1. Hf5Ge3 (No. 193), cell and coordinates from the r²SCAN meta-GGA: r2SCAN with spin–orbit coupling + Boltzmann transport with a constant relaxation time (remark: the same calculation in r2SCAN missed its lab check on Hall coefficients for a constant mean free path) ordinary low-field Hall coefficient R_H for B ∥ a at 295 K (negative for electrons) -1.65 ×10⁻¹⁰ m³/C, ordinary Hall resistivity per unit field ρ_H/B at 295 K for weak B along c (negative for electron-like conduction) 10.8 ×10⁻¹⁰ m³/C, directional mean of the ordinary Hall coefficient for ω_cτ ≪ 1 at 295 K (R_H < 0 for electrons) 2.49 ×10⁻¹⁰ m³/C
2. low-density non-crystalline InGaZnO4 (mass density 5.53 g/cm³), O atom (bonded to 2 In and 1 Ga; 2.82 Å from the defect) at an O vacancy (charge 0; the missing O was bonded to 2 In and 1 Ga; nearest metals In at 1.5 Å, In at 2.0 Å, Ga at 2.9 Å, Ga at 3.2 Å and In at 3.2 Å): r2SCAN meta-GGA (remark: such values missed their lab check; a learned potential made the glass) ¹⁷O quadrupole coupling constant (C_Q) 4.37 MHz, asymmetry parameter η of the electric field gradient tensor 0.43